- amorphous HfO2 with 6.7×10¹⁴ OH/cm², reaction O-H* + MoCl5 → O-MoCl4* + HCl at a full inhibitor layer of butylphosphonic acid (bound by BuPO3H2 + OH* → PC4H10O3* + H2O; 3.3 per nm²), surface cell area 1.19 nm², p = 10 Pa: transition-state theory on HSE06-D3(BJ)//r²SCAN+rVV10 (remark: not checked against measurements; a higher saddle may lie on the way; an unconfirmed saddle; one patch of a glass that a learned potential made; the separated products may be too high; with estimated vibrations) log10 of the net rate per site in s⁻¹ at 250 °C, for this reaction in the absence of competing ones -1.0, log10 of the net rate per site in s⁻¹ at 400 °C, for this reaction in the absence of competing ones -1.0, log10 of the net rate per site in s⁻¹ at 550 °C, for this reaction in the absence of competing ones -1.0
- clean Ru(0001) surface, reaction [C6H6N]* + HfCp2Cl2 → Cl* + [C6H6N]Hf(C5H5)2Cl* (HfCp2Cl2 = dichlorobis(cyclopentadienyl)hafnium) at a full inhibitor layer of aniline (bound by aniline → C6H6N* + ½ H2; 1.9 per nm²), surface cell area 1.57 nm², p = 10 Pa: transition-state theory on optB88-vdW//r²SCAN+rVV10 (remark: not checked against measurements; the product can fall back, so it assumes a further step that takes 1 s; with estimated vibrations) log10 of the net rate per site in s⁻¹ at 150 °C, for this reaction in the absence of competing ones 1.9, log10 of the net rate per site in s⁻¹ at 250 °C, for this reaction in the absence of competing ones -1.2, log10 of the net rate per site in s⁻¹ at 350 °C, for this reaction in the absence of competing ones -3.3
- clean Mo(110) surface, reaction Ru(tmm)(CO)3 → Ru(tmm)(CO)2* + CO* (Ru(tmm)(CO)3 = tricarbonyl(trimethylenemethane)ruthenium) at a full inhibitor layer of acetic acid (bound by AcOH → C2H3O* + O* + ½ H2; 3.9 per nm²), surface cell area 1.54 nm², p = 10 Pa: transition-state theory on r²SCAN+rVV10 (remark: not checked against measurements; from a constrained structure, not a true saddle; the product can fall back, so it assumes a further step that takes 1 s; with estimated vibrations) log10 of the net rate per site in s⁻¹ at 150 °C, for this reaction in the absence of competing ones -7.4, log10 of the net rate per site in s⁻¹ at 250 °C, for this reaction in the absence of competing ones -7.8, log10 of the net rate per site in s⁻¹ at 350 °C, for this reaction in the absence of competing ones -9.0
- amorphous SiO2 with 4.1 OH per nm², reaction O-H* + MoO2Cl2 → O-MoO2Cl* + HCl at a full inhibitor layer of hexamethyldisilazane (bound by SiMe3(NHSiMe3) + H* → SiC3H9* + SiC3H11N; 2.8 per nm²), less one molecule per cell,, 1.45 nm² cell, gas at 10 Pa: transition-state theory on HSE06-D3(BJ)//r²SCAN+rVV10 (remark: not checked against measurements; one patch of a glass that a learned potential made; the slab has a lower form; with estimated vibrations) log10 of the net rate per site in s⁻¹ at 250 °C, for this reaction in the absence of competing ones -1.9, log10 of the net rate per site in s⁻¹ at 400 °C, for this reaction in the absence of competing ones -1.5, log10 of the net rate per site in s⁻¹ at 550 °C, for this reaction in the absence of competing ones -1.3
- amorphous Si3N4 with surface densities of 4.3 NH2 and 4.3 NH per nm², reaction N-H* + MoCl5 → N-MoCl4* + HCl at a full inhibitor layer of 1,2,4-triazole (bound by triazole + NH2* → C2H2N3* + NH3; 3.4 per nm²), less one molecule per cell,, surface cell area 1.16 nm², p = 10 Pa: transition-state theory on optB88-vdW//r²SCAN+rVV10 (remark: not checked against measurements; an unconfirmed saddle; its edge-sharing tetrahedra may be unusually reactive; one patch of a glass that a learned potential made; the slab has a lower form; with estimated vibrations) log10 of the net rate per site in s⁻¹ at 250 °C, for this reaction in the absence of competing ones -1.0, log10 of the net rate per site in s⁻¹ at 400 °C, for this reaction in the absence of competing ones 0.3, log10 of the net rate per site in s⁻¹ at 550 °C, for this reaction in the absence of competing ones 0.1
- amorphous Al2O3 with 7.2×10¹⁴ OH/cm², reaction HfCl4 → HfCl3* + Cl*, surface cell area 1.11 nm², p = 10 Pa: transition-state theory on optB88-vdW//r²SCAN+rVV10 (remark: r2SCAN+rVV10 missed its lab check on sticking probabilities; includes a surface proton's move; one patch of a glass that a learned potential made; other bonds change too; the product can fall back, so it assumes a further step that takes 1 s; the product is barely a minimum; the slab has a lower form) log10 of the net rate per site in s⁻¹ at 150 °C, for this reaction in the absence of competing ones -0.6, log10 of the net rate per site in s⁻¹ at 250 °C, for this reaction in the absence of competing ones -0.5, log10 of the net rate per site in s⁻¹ at 350 °C, for this reaction in the absence of competing ones -0.4, log10 of the net rate per site in s⁻¹ at 450 °C, for this reaction in the absence of competing ones -0.4
- bare TiN(100), reaction [C4H9S]* + W(CO)6 → [C4H9S]W(CO)5* + CO at a full inhibitor layer of butanethiol (bound by BuSH → C4H9S* + ½ H2; 5.6 per nm²), 1.78 nm² cell, gas at 10 Pa: transition-state theory on r²SCAN+rVV10 (remark: not checked against measurements; from a constrained structure, not a true saddle; its electronic state is in doubt; the final products' energy is unknown; the reference layer relaxed to a lower form; with estimated vibrations) log10 of the net rate per site in s⁻¹ at 150 °C, for this reaction in the absence of competing ones -58.4, log10 of the net rate per site in s⁻¹ at 250 °C, for this reaction in the absence of competing ones -47.6, log10 of the net rate per site in s⁻¹ at 350 °C, for this reaction in the absence of competing ones -40.3
- clean Cu(111) surface, reaction MoCl5 → MoCl4* + Cl* at a full inhibitor layer of pyridine (bound by pyridine → C5H4N* + ½ H2; 4.7 per nm²), surface cell area 1.48 nm², p = 10 Pa: transition-state theory on rev-vdW-DF2//r²SCAN+rVV10 (remark: not checked against measurements; a product has no bond to the surface, and might desorb; each molecule is taken to wait as the bound ion; from a constrained structure, not a true saddle; the adsorbed precursor is ionized, so this holds only at about one per cell; the inhibitors move aside, over an unknown barrier; the product can fall back, so it assumes a further step that takes 1 s; the top may be a constrained point on the way into the layer; with estimated vibrations) log10 of the net rate per site in s⁻¹ at 250 °C, for this reaction in the absence of competing ones -8.6, log10 of the net rate per site in s⁻¹ at 400 °C, for this reaction in the absence of competing ones -6.8, log10 of the net rate per site in s⁻¹ at 550 °C, for this reaction in the absence of competing ones -6.8